Computed values

r²SCAN run on RhGeTe [No. 61] finished: formation energy = -0.52 eV per atom
r²SCAN run on Bi2GeO5 [Cmc21] finished: r2SCAN gap without the coupling = 3.01 eV [observed: Bi2GeO5 (orthorhombic, Cmc21): optical gap = 3.35 eV (powder, nanostructure, from absorption edge near 370 nm, nanosheet microflowers, UV-vis diffuse reflectance)]